Task: estimate the r2SCAN meta-GGA result for a neutral Ge-on-Si antisite in Ge2SiN4 (I-42d) (28-atom cell).
Answer: average outward movement of the atoms coordinating the defect site 0.092 Å and maximum atomic displacement in the host lattice 0.094 Å

Q: What does DFT (PBEsol) give for a neutral Si-on-Ge antisite in Zr2Ti2Si3Ge (P1) (32-atom cell)?
A: The average outward movement of the atoms coordinating the defect site is -0.026 Å and the maximum atomic displacement in the host lattice is 0.049 Å.

Q: What does DFT (PBEsol) give for a neutral boron monovacancy in calcite-type GaBO3 (R-3c) (40 atoms/cell)?
A: The average outward movement of the atoms coordinating the defect site is 0.037 Å and the maximum atomic displacement in the host lattice is 0.040 Å.

Q: What does DFT (PBEsol) give for a neutral oxygen monovacancy in nickel oxide NiO (R-3m) (28 atoms/cell)?
A: The average outward movement of the atoms coordinating the defect site is -0.131 Å and the maximum atomic displacement in the host lattice is 0.136 Å.

Task: estimate the DFT (PBE) result for a neutral tantalum antisite on the tungsten site in ordered TaW0.5Mo0.5N2 (P-6m2) (32 atoms/cell).
Answer: average outward movement of the atoms coordinating the defect site 0.015 Å and maximum atomic displacement in the host lattice 0.016 Å

Task: estimate the PBE+D3(BJ) result for a neutral selenium antisite on the tin site in tantalum tin selenide TaSnSe4 (P-3m1) (24 atoms/cell).
Answer: average outward movement of the atoms coordinating the defect site -0.037 Å and maximum atomic displacement in the host lattice 0.041 Å

Task: estimate the DFT (PBEsol) result for a neutral arsenic monovacancy (next to 6 Na and 3 Sr) in sodium strontium arsenide NaSrAs (P-62m) (27 atoms/cell).
Answer: average outward movement of the atoms coordinating the defect site -0.005 Å and maximum atomic displacement in the host lattice 0.267 Å

Task: estimate the r2SCAN meta-GGA result for a neutral nitrogen monovacancy (next to 4 Sc and 2 Y) in yttrium scandium nitride YScN2 (Pmmn) (32 atoms/cell).
Answer: average outward movement of the atoms coordinating the defect site 0.086 Å and maximum atomic displacement in the host lattice 0.118 Å

Task: estimate the r2SCAN meta-GGA result for a neutral carbon monovacancy (site 2 of 2) in zirconium aluminum carbide Zr5Al2C3 (C2/m) (30 atoms/cell).
Answer: average outward movement of the atoms coordinating the defect site 0.068 Å and maximum atomic displacement in the host lattice 0.074 Å

Q: What does r2SCAN meta-GGA give for a neutral carbon antisite on the nitrogen site (site 2 of 2) in Zr4CN3 (C2/m) (32 atoms/cell)?
A: The average outward movement of the atoms coordinating the defect site is -0.001 Å and the maximum atomic displacement in the host lattice is 0.031 Å.

Task: estimate the DFT (PBEsol) result for a neutral zinc monovacancy (site 1 of 5) in zinc sulfide ZnS (Cm) (30 atoms/cell).
Answer: average outward movement of the atoms coordinating the defect site -0.079 Å and maximum atomic displacement in the host lattice 0.090 Å

Task: estimate the DFT (PBEsol) result for a neutral Ge-on-Si antisite in Sn2Ge5Si (P3m1) (32-atom cell).
Answer: average outward movement of the atoms coordinating the defect site 0.031 Å and maximum atomic displacement in the host lattice 0.040 Å

Task: estimate the PBE+D3(BJ) result for a neutral sulfur monovacancy (site 2 of 4) in ordered In0.25Ga0.75S (P3m1) (32 atoms/cell).
Answer: average outward movement of the atoms coordinating the defect site -0.152 Å and maximum atomic displacement in the host lattice 0.153 Å

Q: What does DFT (PBE) give for a neutral germanium monovacancy (next to 4 Si) in ordered Si0.5Ge0.5 (I-4m2) (30 atoms/cell)?
A: The average outward movement of the atoms coordinating the defect site is -0.203 Å and the maximum atomic displacement in the host lattice is 0.245 Å.

Task: estimate the DFT (PBE) result for a neutral tellurium monovacancy in ordered MgS0.5Se0.25Te0.25 (P3m1) (32 atoms/cell).
Answer: average outward movement of the atoms coordinating the defect site -0.263 Å and maximum atomic displacement in the host lattice 0.464 Å

Q: What does r²SCAN+D3(BJ) give for a neutral tungsten monovacancy in WZrS3Se (P3m1) (24 atoms/cell)?
A: The average outward movement of the atoms coordinating the defect site is 0.067 Å and the maximum atomic displacement in the host lattice is 0.152 Å.

Task: estimate the r2SCAN meta-GGA result for a neutral O vacancy (site 2 of 12) in Li4Nb3Mn3Te2O16 (Cm) (28-atom cell) (remark: not the ground state).
Answer: average outward movement of the atoms coordinating the defect site 0.083 Å and maximum atomic displacement in the host lattice 0.360 Å

Q: What does DFT-LDA give for a neutral tellurium monovacancy in B1 BaTe (32 atoms/cell)?
A: The average outward movement of the atoms coordinating the defect site is 0.049 Å and the maximum atomic displacement in the host lattice is 0.049 Å.

Q: What does DFT (PBEsol) give for a neutral oxygen monovacancy in 2H-CuAlO2 (P63/mmc) (32 atoms/cell)?
A: The average outward movement of the atoms coordinating the defect site is -0.100 Å and the maximum atomic displacement in the host lattice is 0.360 Å.

Q: What does PBE+D3(BJ) give for a neutral sulfur monovacancy (site 2 of 4) in molybdenum rhenium sulfide Mo3ReS8 (Pmm2) (24 atoms/cell)?
A: The average outward movement of the atoms coordinating the defect site is 0.050 Å and the maximum atomic displacement in the host lattice is 0.151 Å.

Q: What does DFT (PBEsol) give for a neutral tin antisite on the phosphorus site in ordered Sn0.5Ge0.5P0.5As0.5 (Cm) (36 atoms/cell)?
A: The average outward movement of the atoms coordinating the defect site is 0.192 Å and the maximum atomic displacement in the host lattice is 0.455 Å.

Task: estimate the r2SCAN meta-GGA result for a neutral yttrium monovacancy in ordered Y3Al0.5Ga0.5C (Fm-3m) (30 atoms/cell).
Answer: average outward movement of the atoms coordinating the defect site 0.144 Å and maximum atomic displacement in the host lattice 0.144 Å

Q: What does DFT (PBE) give for a neutral copper antisite on the silver site in AgCuAs2S2 (Pmn21) (24 atoms/cell)?
A: The average outward movement of the atoms coordinating the defect site is -0.182 Å and the maximum atomic displacement in the host lattice is 0.269 Å.

Q: What does rev-vdW-DF2 give for a neutral niobium monovacancy in NbWS2Te2 (P-6m2) (24 atoms/cell)?
A: The average outward movement of the atoms coordinating the defect site is -0.037 Å and the maximum atomic displacement in the host lattice is 0.118 Å.

Q: What does DFT (PBEsol) give for a neutral selenium antisite on the sulfur site in ordered PbSe0.25S0.75 (Pm-3m) (32 atoms/cell)?
A: The average outward movement of the atoms coordinating the defect site is 0.047 Å and the maximum atomic displacement in the host lattice is 0.048 Å.

Task: estimate the r2SCAN meta-GGA result for a neutral niobium monovacancy in niobium bismuth antimonide Nb6BiSb (Pm-3) (32 atoms/cell).
Answer: average outward movement of the atoms coordinating the defect site 0.007 Å and maximum atomic displacement in the host lattice 0.098 Å

Task: estimate the DFT (PBEsol) result for a neutral N vacancy (site 1 of 4) in Ga3N2P (P3m1) (36-atom cell).
Answer: average outward movement of the atoms coordinating the defect site -0.173 Å and maximum atomic displacement in the host lattice 0.954 Å

Q: What does r2SCAN meta-GGA give for a neutral antimony monovacancy in Al3SbP2 (Cc) (36 atoms/cell)?
A: The average outward movement of the atoms coordinating the defect site is -0.227 Å and the maximum atomic displacement in the host lattice is 0.756 Å.

Task: estimate the DFT (PBE) result for a neutral lithium monovacancy in lithium cobalt fluoride LiCoF4 (P21/c) (36 atoms/cell) (remark: not the ground state).
Answer: average outward movement of the atoms coordinating the defect site 0.136 Å and maximum atomic displacement in the host lattice 0.211 Å

Task: estimate the r2SCAN meta-GGA result for a neutral antimony monovacancy in a sheet of Bi4Sb2Te9 (30 atoms/cell) (remark: doubtful: the cell, or its vacuum, may be too small for this result).
Answer: average outward movement of the atoms coordinating the defect site 0.261 Å and maximum atomic displacement in the host lattice 0.911 Å

Q: What does r2SCAN meta-GGA give for a neutral lead monovacancy (8-fold site) in nickel lead sulfide Ni3Pb2S2 (R-3m) (28 atoms/cell)?
A: The average outward movement of the atoms coordinating the defect site is 0.040 Å and the maximum atomic displacement in the host lattice is 0.048 Å.

Task: estimate the r2SCAN meta-GGA result for a neutral O vacancy (next to 2 Al and 1 Sc) in ScAl3O6 (Cm) (30-atom cell).
Answer: average outward movement of the atoms coordinating the defect site -0.023 Å and maximum atomic displacement in the host lattice 0.130 Å